First-principles data

Task: estimate the ωB97X-D3(BJ) result for gaseous PdCp2⁺ (doublet, cation of: bis(cyclopentadienyl)palladium) (remark: a structure keeps a stray imaginary mode).
Answer: charge on the Pd atom from Hirshfeld population analysis (HPA) 0.78 e, Hirshfeld (stockholder) charge per cyclopentadienyl fragment 0.11 e, integrated spin density on the Pd atom (Hirshfeld partitioning) 0.43 and Hirshfeld spin population on each cyclopentadienyl ligand 0.29